DFT results

compound  theory  work per unit area to separate the interface into two free surfaces [J m⁻²]  closest atomic contact across the interface [angstrom]  interface dipole potential step ΔV [eV]
InSe(0001) (P6_3/mmc) covered by GaS(0001) (P6_3/mmc)  r2SCAN+rVV10  0.207  3.60  -0.0481
ZnO(10-10) (P6_3mc) covered by InGaN2(010) (Pmc2_1) [wurtzite (10-10)]  r2SCAN+rVV10  3.22  1.97  -0.408